According to r2SCAN+rVV10, one adsorbed Os atom on an Rh(111) substrate (remark: this method missed its lab check on barriers; functionals disagree on its spin; the slab's magnetism may be an artefact) has a lowest hopping diffusion barrier of 0.232 eV.
According to PBEsol on r2SCAN geometries, a Ge_Ta center in tantalum nitride (space group P-62m, no. 189) (the lowest of the inequivalent sites) (remark: not checked against measurements; may not be converged with the cell's size) has a defect formation energy of dissolved Ge, chemical potentials fixed by bulk Ge and bulk Ta of 3.36 eV.
At the optB88-vdW//rev-vdW-DF2 level, the reaction Ru(tmm)(CO)3* → Ru(CO)3* + tmm* on Ru(10-15) precovered with 8.9 CO per nm² (1.69 nm² cell, tmm: trimethylenemethane) (remark: the same calculation in rev-vdW-DF2 missed its lab check on clean surfaces' barriers; an adsorbed state may be short-lived; the saddle has no imaginary mode on a rigid slab) shows an activation energy from the adsorbed reactant of 0.69 eV.
According to LAK on r2SCAN geometries, an O atom (bonded to 3 In and 1 Zn; to 2 In and 1 Zn without the defect; 3.73 Å from the defect) at an O vacancy holding one H (charge +1; as H on metal; the missing O was bonded to 1 In and 3 Zn; nearest metals Zn at 2.0 Å, In at 2.2 Å, Zn at 2.3 Å, In at 3.0 Å and Zn at 3.1 Å) in amorphous ternary oxide containing indium and zinc in a mole ratio of 1 to 1 (remark: such values missed their lab check; a learned potential made the glass; includes a lasting rearrangement of the glass) has a ¹⁷O C_Q of 2.78 MHz.
According to ωB97M-V//ωB97X-D3(BJ), the gas-phase addition MoO2(acac)2 + N2H4 → MoO(NH2NH)(acac)2(OH) (acac: acetylacetonate) has a ratio of the Eckart tunneling-corrected to the uncorrected rate constant for the highest TS at 100 °C of 4.8, a ratio of the Eckart tunneling-corrected to the uncorrected rate constant for the highest TS at 200 °C of 2.4, a ratio of the Eckart tunneling-corrected to the uncorrected rate constant for the highest TS at 300 °C of 1.8 and a ratio of the Eckart tunneling-corrected to the uncorrected rate constant for the highest TS at 400 °C of 1.5.
According to r2SCAN+rVV10, AbC AcB-stacked PtSSe on PtSe2, with PtSSe ordered Se-Pt-S from the bottom (sites lettered from the bottom, anions in capitals, strained to a common lattice) (remark: not checked against measurements) has an interlayer spacing d (between the facing atomic planes) of 3.040 angstrom, a potential step (top vacuum minus bottom vacuum) of -629.7 mV, a rigid-layer shear (C) mode frequency of 16.4 1/cm, a rigid-layer compressional mode frequency of 25.2 1/cm and a net electron gain of the top layer from the bottom layer of -3.26 ×10¹² cm⁻².
At the r2SCAN-D4/SMD//B3LYP-D4 level, the aqueous cleavage of the Sc-O bond of ScCl2(H2O)-OSc(OH)2(H2O) (a cluster model of Sc2O3) by water (3 further explicit waters, in pure water, hydrolysis) (remark: this method missed its lab check; the change with temperature is unreliable; the metal has fewer neighbors than in many solids, so may react far more easily than its film; the metal may hold too few waters; ωB97M-V's barriers on metals are below measured ones; forms with a further bridge, which can be much lower, were left out) shows a log10 of the reaction rate per bond in 1/s from the Eyring equation for pure water at 80 °C of 5.3 and a log10 of the reaction rate per bond in 1/s from the Eyring equation for pure water at 160 °C of 6.4.
According to DFT-r2SCAN, a Ga atom (bonded to 4 O at 1.83 to 1.93 Å) in amorphous ternary oxide containing indium and gallium in a mole ratio of 2 to 1 (defect-free, quenched sample 6) (remark: such values missed their lab check; a learned potential made the glass) has a ⁷¹Ga C_Q of 27.4 MHz and an asymmetry parameter of the nuclear quadrupole interaction of 0.32.